DFT-r2SCAN gives monoclinic CdMg5S6 [C2/m] an energy of formation of -1.51 eV/atom. r²SCAN+rVV10 gives orthorhombic CuDyBaSe3 [Cmcm] a density of 6.56 g/cm³ and an energy above competing phases of -64 meV/atom. DFT-r2SCAN predicts that tetragonal FeGe [P4/mmm] has a density of 8.43 g/cm³, an energy above competing phases of 346 meV/atom, a cohesive energy of 3.98 eV/atom and a states at Fermi level of 0.52 per eV per atom. DFT-r2SCAN predicts that hexagonal CuErO2 [P63/mmc] has a hole self-trapping energy of 0.12 eV and a depth of the self-trapped hole's level of 1.01 eV. r²SCAN+U predicts that Zn15Ni13Al2O30(OH)2 [Cm] has a volume of 9.4 Å³/atom. DFT-r2SCAN predicts that monoclinic Sn2Ga2Zn3SiN8 [Pc] has a volume of 12.1 Å³/atom. When InS (Pnnm) is measured, the density is 5.2 g/cm³ (orthorhombic, 298 K). DFT-PBEsol gives orthorhombic InS [Pnnm] a density of 5.28 g/cm³ and an energy above competing phases of -24 meV/atom. DFT-r2SCAN gives ThPd2 [I4/mmm] a net moment of 0.00 μB/atom. DFT-r2SCAN predicts that β-CsBiS2 [P21/c] has a bulk modulus of 18 GPa. r²SCAN+rVV10 predicts that monoclinic Bi3SeS3 [P21/m] has a bulk modulus of 44 GPa. DFT-r2SCAN predicts that trigonal HfSc2N3 [P-3m1] has a volume of 11.4 Å³/atom. DFT-r2SCAN gives the tetragonal AlInF4(001) surface [I4/mcm] a surface energy of 0.10 J/m2.